{"formula": "V_O defect in the interface region of SiO₂ on Si(110)", "case": "interface 2, depth 5.5 Å into a-SiO₂, 2 silicon neighbors", "xc": "HSE06 hybrid DFT", "remark": "one site in one model; one charge is only metastable; this method missed its lab check", "(+1/0) charge transition level above the Si VBM [eV]": -1.43, "CTL (+1/0) depth below the Si CBM [eV]": 2.56, "thermodynamic charge-state transition energy (+1/0) measured from the valence band top of amorphous SiO₂ [eV]": 2.16, "energy from the +1/0 transition level up to the amorphous SiO₂ CBM [eV]": 5.31}